DFT results

| compound | symmetry | method | K_0 [GPa] |
|---|---|---|---|
| AlB2CrMn | Amm2 | r²SCAN | 175 |
| AgCeO12P4 | P21/c | r²SCAN+U | 51 |